Simulation summary

Within r2SCAN+rVV10, rhombohedral cesium rhodium selenide CsRhSe2 (space group R-3m) is found to have a magnetic moment per atom of 0.00 μ_B/atom.